We ran r2SCAN+rVV10 on the Pt2Si(101) (I4/mmm)/VNi3(101) (I4/mmm) interface and found that its work of separation is 4.19 J/m2, its shortest interfacial contact distance is 2.23 angstrom and its ΔΦ (film relative to the substrate) is 0.19 eV. We ran r2SCAN+rVV10 on Pm-3m VIr3(111) on Cmc21 Al4CO4(110) (remark: this method failed a lab check: work of separation) and found that its work of separation is 1.33 J/m2. We ran r2SCAN+rVV10 on wurtzite-structured AlN(10−10) covered by K(110) (remark: this method failed its lab check) and found that its work of separation is 0.86 J/m2, its work of adhesion (capped at twice the metal surface energy) is 0.26 J/m2 and its Young contact angle θY is 0 degrees. We ran r2SCAN+rVV10 on I-42d CuAlSe2(110) on F-43m ScNiBi(110) and found that its work of separation is 1.11 J/m2, its shortest interfacial contact distance is 2.33 angstrom and its interface dipole is 0.82 eV. When the HoTl(110) (Pm-3m)/InAs(110) (F-43m) interface is calculated with r2SCAN+rVV10 (remark: this method failed a lab check: work of separation), the work of separation is 1.36 J/m2. When Im-3m Ta(110) on Pnma Zr3N4(101) is calculated with r2SCAN+rVV10 (remark: this method failed a lab check: work of separation), the work of separation is 2.87 J/m2. We ran r2SCAN+rVV10 on the CuInS2(110) (I-42d)/Si3N4(10-10) (P31c) interface and found that its work of separation is 1.68 J/m2, its shortest interfacial contact distance is 2.06 angstrom and its interface dipole is 0.84 eV. When the Ru(10-11) (P63/mmc)/ZnSnSb2(101) (I-42d) interface is calculated with r2SCAN+rVV10 (remark: this method failed a lab check: work of separation), the work of separation is 2.69 J/m2. We ran r2SCAN+rVV10 on the Sb(01-15) (R-3m)/Nb5Ge3(211) (I4/mcm) interface and found that its work of separation is 2.14 J/m2, its shortest interfacial contact distance is 2.59 angstrom and its ΔΦ (film relative to the substrate) is -0.20 eV. We ran r2SCAN+rVV10 on the Sb(0001) (R-3m)/CuAl2(110) (I4/mcm) interface and found that its work of separation is 0.77 J/m2, its shortest interfacial contact distance is 2.67 angstrom and its ΔΦ (film relative to the substrate) is -0.30 eV. We ran r2SCAN+rVV10 on P4/mmm MnIr(101) on P212121 BaGeO3(001) (remark: this method failed a lab check: work of separation) and found that its work of separation is 1.13 J/m2. We ran r2SCAN+rVV10 on the Cu2WS4(001) (I-42m)/Ge(100) (Fd-3m) interface and found that its work of separation is 0.46 J/m2, its shortest interfacial contact distance is 2.40 angstrom and its interface dipole is 0.49 eV. We ran r2SCAN+rVV10 on the InF3(10-14) (R-3c)/Y2O3(110) (Ia-3) interface and found that its work of separation is 2.65 J/m2, its shortest interfacial contact distance is 2.08 angstrom and its interface dipole is 3.37 eV. We ran r2SCAN+rVV10 on the HfSiS(001) (P4/nmm)/RuO2(110) (P42/mnm) interface and found that its work of separation is 0.75 J/m2, its shortest interfacial contact distance is 1.65 angstrom and its ΔΦ (film relative to the substrate) is -0.74 eV. When the Al(100) (Fm-3m)/WP2(010) (Cmc21) interface is calculated with r2SCAN+rVV10, the work of separation is 1.67 J/m2, the shortest interfacial contact distance is 2.35 angstrom and the ΔΦ (film relative to the substrate) is -0.75 eV. When In(101) on Co-ended CoSi(111) (FeSi structure) is calculated with r2SCAN+rVV10, the work of separation is 1.90 J/m2, the work of adhesion (capped at twice the metal surface energy) is 1.03 J/m2, the Young contact angle θY is 0 degrees and the vertical distance across the interface is 1.60 angstrom. We ran r2SCAN+rVV10 on P63mc CdSe(10-10) on C2/m MgV2O6(10-1) and found that its work of separation is 0.32 J/m2, its shortest interfacial contact distance is 2.45 angstrom and its interface dipole is 0.51 eV. When the WSe2(0001) (P63/mmc)/MgO(100) (Fm-3m) interface is calculated with r2SCAN+rVV10, the work of separation is 0.42 J/m2, the shortest interfacial contact distance is 3.09 angstrom and the interface dipole is -0.09 eV. When the TaNi2(001) (I4/mmm)/HoTe(100) (Fm-3m) interface is calculated with r2SCAN+rVV10, the work of separation is 2.24 J/m2, the shortest interfacial contact distance is 2.64 angstrom and the ΔΦ (film relative to the substrate) is 1.81 eV. We ran r2SCAN+rVV10 on the CoSi2(111) (Fm-3m)/CoF2(100) (P42/mnm) interface (remark: this method failed a lab check: work of separation) and found that its work of separation is 1.05 J/m2. We ran r2SCAN+rVV10 on tungsten carbide-structured MoC(10−10) covered by Cu3Au(111) and found that its work of separation is 3.20 J/m2, its work of adhesion (capped at twice the metal surface energy) is 3.20 J/m2, its Young contact angle θY is 15 degrees and its vertical distance across the interface is 1.70 angstrom. When the BaSiN2(010) (Cmce)/La2Zr2O7(110) (Fd-3m) interface is calculated with r2SCAN+rVV10, the work of separation is 0.74 J/m2, the shortest interfacial contact distance is 2.51 angstrom and the interface dipole is -1.62 eV. When the Ga(001) (Cmce)/Bi2Se3O10(110) (C2/c) interface is calculated with r2SCAN+rVV10 (remark: this method failed a lab check: work of separation), the work of separation is 0.45 J/m2. We ran r2SCAN+rVV10 on the NaInS2(10-14) (R-3m)/Mg2Ge(111) (Fm-3m) interface and found that its work of separation is 0.78 J/m2, its shortest interfacial contact distance is 2.46 angstrom and its interface dipole is 0.38 eV. When the TaMoN(001) (P4/nmm)/TaC(100) (Fm-3m) interface is calculated with r2SCAN+rVV10, the work of separation is 3.81 J/m2, the shortest interfacial contact distance is 2.20 angstrom and the ΔΦ (film relative to the substrate) is -0.78 eV. We ran r2SCAN+rVV10 on Si-terminated A15-structured V3Si(111) covered by Mg(0001) and found that its work of separation is 2.10 J/m2, its work of adhesion (capped at twice the metal surface energy) is 1.33 J/m2, its Young contact angle θY is 0 degrees and its vertical distance across the interface is 1.84 angstrom. We ran r2SCAN+rVV10 on the SnTe(110) (Fm-3m)/RuSb2(110) (Pnnm) interface and found that its work of separation is 1.17 J/m2, its shortest interfacial contact distance is 2.65 angstrom and its interface dipole is 0.05 eV. When the BaTiO3(010) (Amm2)/GdScO3(001) (Pnma) interface is calculated with r2SCAN+rVV10, the work of separation is 2.78 J/m2 and the shortest interfacial contact distance is 2.05 angstrom. When the NbIr(100) (P4/mmm)/ZrMo2O8(001) (C2/c) interface is calculated with r2SCAN+rVV10 (remark: this method failed a lab check: work of separation), the work of separation is 2.89 J/m2. We ran r2SCAN+rVV10 on the ZrRh3(100) (Pm-3m)/Al2O3(100) (C2/m) interface (remark: this method failed a lab check: work of separation) and found that its work of separation is 1.51 J/m2. When the Pt2Si(101) (I4/mmm)/NiGe(101) (Pnma) interface is calculated with r2SCAN+rVV10, the work of separation is 2.73 J/m2, the shortest interfacial contact distance is 2.42 angstrom and the ΔΦ (film relative to the substrate) is 0.15 eV. When the SrPd2(111) (Fd-3m)/AcH2(111) (Fm-3m) interface is calculated with r2SCAN+rVV10, the work of separation is 1.38 J/m2, the shortest interfacial contact distance is 1.71 angstrom and the ΔΦ (film relative to the substrate) is 0.57 eV.